First-principles data

crystal & symmetry & method & result \\
\hline
Sc(SCN)S & P2_1/m & LDA & density 2.18 g/cm³ \\
ThBeBH & P3m1 & r²SCAN & density 8.40 g/cm³; energy above competing phases 100 meV/atom; cohesive energy 4.93 eV/atom \\
HfOF2 & P3_121 & r²SCAN & density 5.79 g/cm³; energy above competing phases 49 meV/atom; cohesive energy 6.66 eV/atom \\
ordered In0.5Al0.5P & Pna2_1 & r²SCAN & density 3.69 g/cm³; energy above competing phases 3 meV/atom; cohesive energy 3.75 eV/atom \\